Crystal & Symmetry & System & Theory & Remark & Result \\
\hline
Ca2MnI6 & P-31m & 2D form, 2 ML & HSE06 & - & ionization energy 6.98 eV \\
PtPd3Ni4 & I4/mmm & - & PET-OMat-S (machine-learned potential) & - & elastic constant C44 105.7 GPa; Poisson's ratio (Hill average) 0.331; longitudinal speed of sound in a polycrystal 4.867 km/s; transverse speed of sound in a polycrystal 2.449 km/s; elastic Debye temperature 345.8 K \\
HfVSe4 & P2_1/m & - & rVV10 & without LO-TO splitting & top optical phonon 279 cm-1 \\
Mg2Sc2Zr & I4/mmm & - & OFR2 & - & density of states within about 0.2 eV of the Fermi level 0.866 states/eV per atom \\
Sr2NiCuSb2 & P-6m2 & - & AM05 & doubtful & density of states within about 0.4 eV of the Fermi level 0.448 states/eV per atom \\
Sr4Ir2O9 & P-3m1 & - & MACE-MPA-0 (machine-learned potential) & - & elastic constant C44 56.04 GPa; highest zone-centre vibration of the computed cell 768.6 cm⁻¹; Poisson's ratio (Hill average) 0.286; longitudinal speed of sound in a polycrystal 4.816 km/s; transverse speed of sound in a polycrystal 2.638 km/s; elastic Debye temperature 355.0 K \\
thortveitite-type Sc2Ge2O7 & - & P substituting for Ge (P_Ge), 1/6 substitution & r2SCAN+D3(BJ) & - & substitution energy 0.21 eV \\
RbInPo & Cmcm & - & PET-MAD-S 1.6 (machine-learned potential) & - & bulk modulus 18 GPa \\
γ-Ti3O5 & - & N substituting for O (N_O) (site 1 of 3), 1/20 substitution & r²SCAN & - & density of states within about 0.4 eV of the Fermi level 0.587 states/eV per atom \\
Sn3GeSi12 & Cm & - & r²SCAN & - & lattice constant a 13.27 Å; lattice constant b 3.983 Å; lattice constant c 13.92 Å \\
Cr2NiB2 & P4/mbm & C substituting for B (C_B), 1/16 substitution & r²SCAN & - & lattice constant a 5.364 Å; lattice constant c 2.978 Å; mean distance from the doped site to its nearest neighbour 1.687 Å; change in volume per atom -0.311 % \\
WAl3 & Pmm2 & neutral Al-site vacancy (V_Al) (site 3 of 3), Al-rich environment, 32 atoms per supercell & PET-OMat-S (machine-learned potential) & - & defect formation energy 1.94 eV \\